RuPt2AuAl2 [P-4m2, No. 115] was studied in PET-MAD-S 1.6 (machine-learned potential) (remark: without LO-TO splitting), where its maximum zone-center phonon frequency (no LO-TO splitting) equals 344 cm-1. Within SCAN, HfNiBi [F-43m, No. 216] (+3% biaxial strain in the (110) plane) is found to have a N(E) within ~0.2 eV of E_F of 0.593 states/eV per atom and an avg. Fermi velocity v_F of 4.681 10⁵ m/s. Within r²SCAN+D3(BJ), SrAl2O4 [Pnma, No. 62] is found to have a lowest zone-center optical phonon frequency (negative if imaginary) of 107.2 cm-1, an average ε_∞ of 3.404 and an orientationally averaged refractive index in the long-wavelength limit of 1.845. In the lab, SrAl2O4 (P21) shows a refractive index of 1.663 (at 589 nm, greatest principal value). Within r²SCAN+D3(BJ), ZnBiBr [Cmcm] is found to have a crystal density of 6.312 g/cc, a ⟨d_NN⟩ of 2.568 angstrom, a cell length a of 4.841 angstrom, a length of lattice vector b of 18.41 angstrom, a unit-cell edge length c of 4.182 angstrom and an average Br-site bond length (2 nearest neighbors) of 2.502 angstrom. Within r2SCAN, TaW2CN2 [Amm2, No. 38] is found to have a heat of formation of -0.50 eV/atom. In2GaN3 [P-3m1] (-0.75% uniaxial strain along [0001]) was studied in GW (G0W0 from HSE06), where its theoretical minimum vertical band gap equals 1.809 eV. Within r2SCAN, VO2F [Imma] is found to have a theoretical minimum vertical band gap of 0.571 eV. Within PBEsol, CsScS2 [P6_3/mmc, No. 194] (-1.5% uniaxial strain along [1-100]) is found to have an average volume per atom of 24.7 Å3/atom.